DFT results

At the r2SCAN+rVV10 level, the band of the antisymmetric C-H stretch of CH3 bonded to C (4 modes per cell) at the reacting site after the step AlMe2(OiPr) → AlMe(OiPr)* + Me* on pristine Mo(110) slab (1.1 nm² cell) (remark: the product may have lower forms) shows a mean length of the bonds involved in the stretch of 1.093 Å and a Cartesian spring constant between the bonded atoms along the internuclear axis of 29.8 eV/Å². At the PBEsol level, the band of the antisymmetric C-H stretch of CH3 bonded to C (2 modes per cell) at the reacting site after the step O-H* + Hf(MeCp)2Me(OMe) → O-Hf(MeCp)Me(OMe)* + MeCpH on hydroxylated (101) face of α-cristobalite SiO$_{2}$ with 4.9 OH nm⁻² present as single silanols (1.6 nm² cell) (remark: the product may have lower forms) shows a mean length of the bonds involved in the stretch of 1.103 Å. According to PBEsol, the band of the Ge-H stretch of GeH bonded to three Ge (2 modes per cell) beside the reacting site before the step Si2H6(g) → Si2H5* + H* (at two bonded surface atoms (bare Ge and bare Ge)) on otherwise H-terminated Ge(110) (1.4 nm² cell) has a mean length of the bonds involved in the stretch of 1.555 Å. At the r2SCAN+rVV10 level, the band of the W-F stretch of F bonded to Ru and W (the higher in wavenumber of 2 such; one mode per cell) at the reacting site before the step WF5* → WF4* + F* (earlier: WF6 dissociates at its bond to F) on pristine Ru(0001) slab (1.0 nm² cell) shows a mean length of the bonds involved in the stretch of 2.021 Å, a Cartesian spring constant between the bonded atoms along the internuclear axis of 7.7 eV/Å² and an assigned motion's contribution to the vibrational band of 63 %. At the rev-vdW-DF2 level, the band of the Hf-O stretch of OH bonded to Hf (one mode per cell) at the reacting site after the step O-H* + RuCp2 → O-Ru(C5H5)* + CpH on OH-covered monoclinic HfO$_{2}$($\bar{1}$11) (2.3 terminal OH nm⁻², 2.3 bridging OH nm⁻²) (1.3 nm² cell) (remark: the product may have lower forms) shows a mean length of the bonds involved in the stretch of 2.041 Å. According to PBEsol, the band of the antisymmetric Si-C stretch of CH3 bonded to Si (mixed with the rock of CH3 bonded to Si; one mode per cell) at the reacting site after the step Si-H* + SiMe3Cl → Si-SiMe3* + HCl on 2×1-reconstructed (100) face of silicon with one hydrogen atom chemisorbed on every dimer atom (1.2 nm² cell) (remark: the product may have lower forms) has a mean length of the bonds involved in the stretch of 1.878 Å. According to PBEsol, the band of the free N-H stretch of hydrogen-bonded NH2 bonded to Hf and Si (one mode per cell) at the reacting site before the step N-HfCl(NH2)2* + NH3 → N-Hf(NH2)3* + HCl (earlier: HfCl4 binds at N-H and loses Cl as HCl, then NH3 replaces the grafted group's Cl with NH2, releasing HCl (twice)) on β-Si3N4(0001) with 6.0 NH2 and 6.0 NH per nm² (1.5 nm² cell) has a mean length of the bonds involved in the stretch of 1.029 Å. According to PBEsol, the band of the Hf-O stretch of O bonded to two Al and Hf (mixed with the Al-O stretch of O bonded to two Al and Hf; one mode per cell) at the reacting site before the step O-H* + O-HfCl3* → (O)2HfCl2* + HCl (earlier: HfCl4 binds at O-H and loses Cl as HCl) on hydroxylated α-Al$_{2}$O$_{3}$(0001) with a bridging OH density of 15.3 nm⁻² (1.4 nm² cell) has a mean length of the bonds involved in the stretch of 1.979 Å.